Task: estimate the BLYP result for monoclinic AuCu<sub>4</sub>Al<sub>5</sub> [Cm, #8] (remark: doubtful: it includes the strain energy of another functional's geometry).
Answer: formation energy -0.23 eV per atom